Calculated properties

A neutral Zn vacancy (site 1 of 2) in TiRh4Zn2Ge (space group P4/mmm) (32-atom cell, from the pure elements) was studied in PBEsol, where its formation energy equals 0.9 eV.
A neutral Al antisite on the P site (site 7 of 8) in rhombohedral ordered Ga₀.₃₇₅Al₀.₆₂₅P (space group R3m, No. 160) (48-atom supercell, referenced to the pure elements) was studied in r2SCAN, where its formation energy equals 4.5 eV.
Within PBEsol, a neutral Nb-on-V antisite in V2NbTa2C5 (space group R-3m) (40-atom cell, from the pure elements) is found to have a formation energy of -0.1 eV.
A neutral vanadium monovacancy in tetragonal Nb₇V (space group I4/mmm, No. 139) (32-atom supercell, V-rich conditions) was studied in PET-OMAD-S (machine-learned potential), where its formation energy equals 2.4 eV.
A neutral Se monovacancy in tetragonal ordered CdS₀.₅Se₀.₅ (space group I4₁/amd, No. 141) (32-atom supercell, referenced to the pure elements) was studied in PBEsol, where its formation energy equals 1.7 eV.
Within MACE-MPA-0 (machine-learned potential), a neutral Fe monovacancy (next to 4 Fe, 6 Ni and 2 Pt) in orthorhombic Fe₆Ni₅Pt (space group Cmmm, No. 65) (36-atom supercell, referenced to the pure elements) is found to have a formation energy of 1.4 eV.
Within TM, a neutral Cu antisite on the Ru site (site 2 of 2) in tetragonal Al₆CuNi₃Ru₂ (space group P4mm, No. 99) (48-atom supercell, referenced to the pure elements) (remark: doubtful: it includes the strain energy of another functional's geometry) is found to have a formation energy of 0.5 eV.
A neutral Ir monovacancy in hexagonal Au₃Hf₃Ir₂ (space group P6̄2m, No. 189) (24-atom supercell, referenced to the pure elements) was studied in vdW-DF2 (remark: doubtful: it includes the strain energy of another functional's geometry), where its formation energy equals 1.3 eV.
Within PBEsol, a neutral Si antisite on the Ru site in monoclinic MoRu₂Si₃Zr₃ (space group Cm, No. 8) (27-atom supercell, referenced to the pure elements) is found to have a formation energy of 1.3 eV.
Within LDA, a neutral F vacancy in Ag6Mo2O7F3Cl (space group P3m1) (38-atom cell, from the pure elements) (remark: doubtful: it includes the strain energy of another functional's geometry) is found to have a formation energy of 4.4 eV.
A neutral Se monovacancy (3-fold site) in rhombohedral Se₃Sn₂ (space group R3̄m, No. 166) (35-atom supercell, Sn-rich conditions) was studied in GAM (remark: doubtful: it includes the strain energy of another functional's geometry), where its formation energy equals -0.1 eV.
A neutral Te monovacancy (site 2 of 5) in trigonal Cd₂SeTe₅Zn₄ (space group P3m1, No. 156) (36-atom supercell, referenced to the pure elements) was studied in r2SCAN, where its formation energy equals 3.3 eV.
A neutral Al-on-Ge antisite in Ta6AlGe (space group Pm-3) (32-atom cell, from the pure elements) was studied in PET-OMat-S (machine-learned potential), where its formation energy equals 0.1 eV.
Within r2SCAN, a neutral S interstitial in Cd6Zn2SSe7 (space group P3m1) (48-atom cell, from the pure elements) is found to have a formation energy of 1.0 eV.
Within r2SCAN, a neutral Ge antisite on the As site in tetragonal AsBaGePd₂ (space group I4/mmm, No. 139) (30-atom supercell, referenced to the pure elements) is found to have a formation energy of 0.6 eV.
A neutral Pt antisite on the Ge site (site 2 of 3) in tetragonal Ba₂CuGe₄Pt₃ (space group P4̄m2, No. 115) (30-atom supercell, referenced to the pure elements) was studied in r2SCAN+SOC (remark: doubtful: it includes the strain energy of another functional's geometry), where its formation energy equals 0.8 eV.